Q: What does scalar-relativistic CCSD(T) give for a neutral Ge atom interacting with a neutral Os atom in vacuum (lowest state found, head-on (180° c.m. scattering), c.m. energies) (remark: not checked against measurements; lacks spin-orbit coupling, which matters here; less sure, as one determinant describes the pair poorly)?
A: The turning-point distance for a collision energy of 30 eV is 1.381 angstrom.

Q: What does scalar-relativistic MP2 give for a neutral Mn atom interacting with a neutral Tc atom in vacuum (lowest state found, head-on (180° c.m. scattering), c.m. energies) (remark: not checked against measurements)?
A: The turning-point distance for a collision energy of 30 eV is 1.187 angstrom, the turning-point distance for a collision energy of 100 eV is 0.990 angstrom, the turning-point distance for a collision energy of 300 eV is 0.795 angstrom, the turning-point distance for a collision energy of 1000 eV is 0.596 angstrom and the turning-point distance for a collision energy of 3000 eV is 0.4147 angstrom.

Task: estimate the scalar-relativistic CCSD(T) result for a neutral Be atom interacting with a neutral Sc atom in vacuum (lowest state found, head-on (180° c.m. scattering), c.m. energies) (remark: not checked against measurements).
Answer: turning-point distance for a collision energy of 30 eV 0.954 angstrom, turning-point distance for a collision energy of 100 eV 0.693 angstrom, turning-point distance for a collision energy of 300 eV 0.4605 angstrom, turning-point distance for a collision energy of 1000 eV 0.2817 angstrom and turning-point distance for a collision energy of 3000 eV 0.1595 angstrom

Task: estimate the scalar-relativistic LDA result for a neutral Cd atom interacting with a neutral Ba atom in vacuum (lowest state found, head-on (180° c.m. scattering), c.m. energies) (remark: not checked against measurements).
Answer: turning-point distance for a collision energy of 1 eV 2.610 angstrom, turning-point distance for a collision energy of 3 eV 2.272 angstrom, turning-point distance for a collision energy of 10 eV 1.889 angstrom, turning-point distance for a collision energy of 30 eV 1.569 angstrom, turning-point distance for a collision energy of 100 eV 1.248 angstrom and turning-point distance for a collision energy of 300 eV 0.992 angstrom

Q: What does scalar-relativistic CCSD(T) give for a neutral Cr atom interacting with a neutral I atom in vacuum (lowest state found, head-on (180° c.m. scattering), c.m. energies) (remark: not checked against measurements; less sure, as one determinant describes the pair poorly)?
A: The turning-point distance for a collision energy of 3000 eV is 0.4383 angstrom.

Task: estimate the scalar-relativistic LDA result for an isolated pair of neutral P and Tc atoms (lowest electronic state found, head-on collision, by centre-of-mass energy) (remark: not checked against measurements).
Answer: turning-point distance for a collision energy of 1 eV 1.574 angstrom, turning-point distance for a collision energy of 3 eV 1.526 angstrom, turning-point distance for a collision energy of 10 eV 1.411 angstrom, turning-point distance for a collision energy of 30 eV 1.234 angstrom, turning-point distance for a collision energy of 100 eV 0.998 angstrom and turning-point distance for a collision energy of 300 eV 0.770 angstrom

Task: estimate the scalar-relativistic ωB97M-V result for a neutral Ar atom interacting with a neutral Sb atom in vacuum (lowest state found, head-on (180° c.m. scattering), c.m. energies) (remark: not checked against measurements).
Answer: turning-point distance for a collision energy of 1000 eV 0.596 angstrom and turning-point distance for a collision energy of 3000 eV 0.4013 angstrom

Q: What does scalar-relativistic MP2 give for a neutral Cu atom interacting with a neutral Ru atom in vacuum (lowest state found, head-on (180° c.m. scattering), c.m. energies) (remark: not checked against measurements)?
A: The turning-point distance for a collision energy of 1 eV is 1.815 angstrom, the turning-point distance for a collision energy of 3 eV is 1.705 angstrom, the turning-point distance for a collision energy of 300 eV is 0.817 angstrom, the turning-point distance for a collision energy of 1000 eV is 0.607 angstrom and the turning-point distance for a collision energy of 3000 eV is 0.434 angstrom.